Calculated properties

We ran DFT (r2SCAN) on Ca3LaAu4 (space group Im-3m) and found that its electronic DOS at the Fermi energy is 0.67 per eV per atom.